{"formula": "Y-doped GaN (P63mc, 1.39% of Ga sites substituted, 6.1×10²⁰ cm⁻³)", "case": "periodic neutral impurities, r2SCAN lattice of the undoped host, spin-orbit coupling neglected", "xc": "LAK on r2SCAN geometries", "remark": "not checked against measurements", "dopant scattering strength for electrons 0.65 eV from the band edge at scattering vector 0.40 Å⁻¹, as rms matrix element times cell volume [eV Å³]": 25}
{"formula": "Y-substituted β-Ga2O3 (C2/m, Y on Ga sites, Y/(Y+Ga) = 8.33 at.%, 3.2×10²¹ cm⁻³)", "case": "uncharged dopants in a regular array, each next to 6 oxygen atoms, r2SCAN lattice as before doping, SOC ignored", "xc": "TASK on r2SCAN geometries", "remark": "not checked against measurements", "dopant scattering strength for electrons 1.74 eV from the band edge at scattering vector 0.87 Å⁻¹, as rms matrix element times cell volume [eV Å³]": 33}
{"formula": "3C-SiC:O (F-43m, [O] = 3.0×10²¹ cm⁻³, 6.25% of Si sites)", "case": "ordered neutral dopants, lattice constants fixed at pristine r2SCAN values, dopant site symmetry mm2, SOC neglected", "xc": "HSE06 on r2SCAN geometries", "remark": "not checked against measurements", "dopant scattering strength for electrons 0.00 eV from the band edge at scattering vector 1.44 Å⁻¹, as rms matrix element times cell volume [eV Å³]": 28}
{"formula": "Hf-doped GaN (P63mc, 1.39% of Ga sites substituted, 6.1×10²⁰ cm⁻³)", "case": "periodic neutral impurities, r2SCAN lattice of the undoped host, spin-orbit coupling neglected", "xc": "TASK on r2SCAN geometries", "remark": "not checked against measurements", "dopant scattering strength for electrons 0.65 eV from the band edge at scattering vector 0.40 Å⁻¹, as rms matrix element times cell volume [eV Å³]": 50}
{"formula": "crystalline InP (F-43m) containing 6.25 Y_In impurities per hundred In sites (1.2×10²¹ cm⁻³)", "case": "periodic impurity array (q = 0), undoped r2SCAN+rVV10 latt. params., w/o SOC", "xc": "HSE06 on r2SCAN geometries", "remark": "not checked against measurements", "dopant scattering strength for electrons 0.81 eV from the band edge at scattering vector 1.07 Å⁻¹, as rms matrix element times cell volume [eV Å³]": 81}
{"formula": "InGaZnO4:Nb (R3m) at a doping concentration of 7.7×10²⁰ cm⁻³ (6.25% of In replaced)", "case": "Ga–Zn layer-segregated crystal, periodically repeated neutral dopant, fixed undoped r2SCAN cell, 3m-symmetric site, no spin–orbit coupling", "xc": "LAK on r2SCAN geometries", "remark": "not checked against measurements; another form is close in energy, and other methods may prefer it", "dopant scattering strength for electrons 1.09 eV from the band edge at scattering vector 0.60 Å⁻¹, as rms matrix element times cell volume [eV Å³]": 52}